Simulation summary

Task: estimate the r2SCAN+SOC result for trigonal SrCa2O3 in P-3m1.
Answer: SOC-induced valence-band spin splitting 0.00 meV, linear-in-k valence-band spin-splitting parameter 0.00 eV Å, SOC-induced conduction-band spin splitting 0.00 meV and spin-splitting parameter α of the conduction band 0.00 eV Å

Q: What does r2SCAN give for orthorhombic Sr2ZnZrS5 in Cmc2_1?
A: The conduction-band effective mass is 0.63 m₀.